The (150) face of Hf-Ti-Nb compound HfTi₂Nb₃ (Cmmm) was studied in DFT-PBEsol, where its E_surf equals 2.12 J/m^2. The (10-11) surface of BaSr3In5Ga3Ge15 (R3) was studied in DFT-r2SCAN (remark: may be polar), where its E_surf equals 0.71 J/m^2.